Calculated properties

We ran r2SCAN+rVV10 on orthorhombic Rb₂P₂S₆ (space group Immm) and found that its rms displacement of S along the a axis at 298 K is 0.156 Å, its root-mean-square displacement of sulfur atoms along b at 298 K is 0.173 Å and its root mean square atomic displacement (S, ∥ c, 298 K) is 0.153 Å. When monoclinic NbPdCa₂O₆ (space group P2₁/m) is calculated with r²SCAN, the rms displacement of Nb along the a axis at 298 K is 0.062 Å, the root-mean-square displacement of niobium atoms along b at 298 K is 0.059 Å, the root mean square atomic displacement (Nb, ∥ c, 298 K) is 0.061 Å, the rms displacement of O along the a axis at 298 K is 0.083 Å, the root-mean-square displacement of oxygen atoms along b at 298 K is 0.083 Å and the root mean square atomic displacement (O, ∥ c, 298 K) is 0.085 Å. When monoclinic CuTbS₂ (space group P2₁/c) is calculated with r²SCAN, the rms displacement of S along the a axis at 298 K is 0.085 Å, the root-mean-square displacement of sulfur atoms along b at 298 K is 0.080 Å and the root mean square atomic displacement (S, ∥ c, 298 K) is 0.083 Å. When LiAl₂(OH)₆Cl layered double hydroxide is calculated with r2SCAN+rVV10, the root mean square atomic displacement (Li, ∥ c, 298 K) is 0.169 Å, the r.m.s. amplitude of thermal vibration of Li transverse to the c-axis at T = 298 K is 0.102 Å, the root mean square atomic displacement (Al, ∥ c, 298 K) is 0.114 Å, the r.m.s. amplitude of thermal vibration of Al transverse to the c-axis at T = 298 K is 0.070 Å, the root mean square atomic displacement (O, ∥ c, 298 K) is 0.115 Å and the r.m.s. amplitude of thermal vibration of O transverse to the c-axis at T = 298 K is 0.086 Å. When rhombohedral PtMgSr₂O₆ (space group R3̄) is calculated with r²SCAN, the root mean square atomic displacement (Sr, ∥ c, 298 K) is 0.091 Å, the r.m.s. amplitude of thermal vibration of Sr transverse to the c-axis at T = 298 K is 0.091 Å, the root mean square atomic displacement (Mg, ∥ c, 298 K) is 0.069 Å, the r.m.s. amplitude of thermal vibration of Mg transverse to the c-axis at T = 298 K is 0.072 Å, the root mean square atomic displacement (Pt, ∥ c, 298 K) is 0.055 Å and the r.m.s. amplitude of thermal vibration of Pt transverse to the c-axis at T = 298 K is 0.057 Å. When monoclinic strontium manganate(VI) (SrMnO₄) (space group P2₁/c) is calculated with r2SCAN+U, the rms displacement of Sr along the a axis at 298 K is 0.103 Å, the root-mean-square displacement of strontium atoms along b at 298 K is 0.097 Å, the root mean square atomic displacement (Sr, ∥ c, 298 K) is 0.098 Å, the rms displacement of Mn along the a axis at 298 K is 0.087 Å, the root-mean-square displacement of manganese atoms along b at 298 K is 0.088 Å and the root mean square atomic displacement (Mn, ∥ c, 298 K) is 0.088 Å. We ran r2SCAN+rVV10 on orthorhombic AlAuTe₂ (space group Ibam) and found that its rms displacement of Au along the a axis at 298 K is 0.126 Å, its root-mean-square displacement of gold atoms along b at 298 K is 0.183 Å, its root mean square atomic displacement (Au, ∥ c, 298 K) is 0.220 Å, its rms displacement of Al along the a axis at 298 K is 0.127 Å, its root-mean-square displacement of aluminum atoms along b at 298 K is 0.143 Å and its root mean square atomic displacement (Al, ∥ c, 298 K) is 0.105 Å. We ran r²SCAN on monoclinic HfB₂O₅ (space group P2₁/c) and found that its rms displacement of Hf along the a axis at 298 K is 0.051 Å, its root-mean-square displacement of hafnium atoms along b at 298 K is 0.048 Å, its root mean square atomic displacement (Hf, ∥ c, 298 K) is 0.048 Å, its rms displacement of B along the a axis at 298 K is 0.057 Å, its root-mean-square displacement of boron atoms along b at 298 K is 0.056 Å and its root mean square atomic displacement (B, ∥ c, 298 K) is 0.056 Å. We ran r²SCAN on Zn2SnSiN4 (space group Pmn21) and found that its rms displacement of Si along the a axis at 298 K is 0.055 Å, its root-mean-square displacement of silicon atoms along b at 298 K is 0.056 Å, its root mean square atomic displacement (Si, ∥ c, 298 K) is 0.056 Å, its rms displacement of N along the a axis at 298 K is 0.066 Å, its root-mean-square displacement of nitrogen atoms along b at 298 K is 0.065 Å and its root mean square atomic displacement (N, ∥ c, 298 K) is 0.065 Å. We ran r2SCAN+rVV10 on MgZnSe2 (space group Pmn21) and found that its rms displacement of Se along the a axis at 298 K is 0.111 Å, its root-mean-square displacement of selenium atoms along b at 298 K is 0.112 Å and its root mean square atomic displacement (Se, ∥ c, 298 K) is 0.112 Å. When Sr2NiRhO6 (space group I4/m) is calculated with r2SCAN+U, the root mean square atomic displacement (O, ∥ c, 298 K) is 0.105 Å and the r.m.s. amplitude of thermal vibration of O transverse to the c-axis at T = 298 K is 0.096 Å. When tetragonal In₂CuAgS₄ (space group I4̄) is calculated with r²SCAN, the root mean square atomic displacement (Ag, ∥ c, 298 K) is 0.160 Å, the r.m.s. amplitude of thermal vibration of Ag transverse to the c-axis at T = 298 K is 0.167 Å, the root mean square atomic displacement (Cu, ∥ c, 298 K) is 0.142 Å, the r.m.s. amplitude of thermal vibration of Cu transverse to the c-axis at T = 298 K is 0.142 Å, the root mean square atomic displacement (In, ∥ c, 298 K) is 0.108 Å and the r.m.s. amplitude of thermal vibration of In transverse to the c-axis at T = 298 K is 0.113 Å.